DFT results

| formula | space group | case | theory | remark | work function [eV] |
|---|---|---|---|---|---|
| LaRuIn4 | - | (001) surface slab, about 15 Å thick (on the ordered crystal's own axes), with Sn for the outermost In | MS-PBEl | - | 3.17 |
| orthorhombic Y2InN(001) surface | Cmcm | 12.0 Å film | HISS | - | 2.97 |
| Ru2CoCuAl4 | - | (110) surface slab, about 8 Å thick, with Ir for the outermost Al | optPBE-vdW | - | 5.39 |
| Zr6PdTe2 | P-62m | (10-10) surface, 20.0 Å film | r2SCAN+SOC | - | 3.69 |
| HfPt2Cu | - | (100) film, about 8 Å thick ({110} on the underlying tetragonal axes), with Zn for the outermost Cu | GGA-PBEsol | - | 4.65 |
| hexagonal Mg2Ga(10-10) surface | P-62m | 4.7 Å film | PBEsol+D3(BJ) | doubtful | 4.07 |
| Y3Rh2Sn | - | (101) surface slab, about 10 Å thick (on the ordered crystal's own axes) | GGA-PBEsol | - | 3.36 |
| orthorhombic HfTiNiSi3(010) surface | Amm2 | 7.4 Å film | optB86b-vdW | - | 4.52 |
| rhombohedral CaIrO3(0001) surface | R-3 | 14.5 Å film | optB88-vdW | - | 4.73 |
| Y3PtAu2In3 | P-62m | (10-10) surface, 6.6 Å film | LDA | - | 3.55 |
| CaMgAu2 | P4/mmm | (110) surface, 12.1 Å film | TM | - | 3.37 |
| tetragonal La2AuGe(110) surface | P4/mmm | 7.7 Å film | BLYP | - | 2.60 |
| tetragonal Mg5Zn4(100) surface | I4/mmm | 4.4 Å film | r2SCAN+D3(BJ)-ATM | - | 3.75 |
| TiTa2Si2 | P4/mbm | (100) surface, 6.6 Å film | GGA-PBEsol | - | 4.37 |
| tetragonal YRu2Ge2(100) surface | I4/mmm | 8.4 Å film | r²SCAN | - | 4.39 |
| tetragonal HfIr2In(100) surface | I4/mmm | 4.3 Å film | optB88-vdW | - | 4.55 |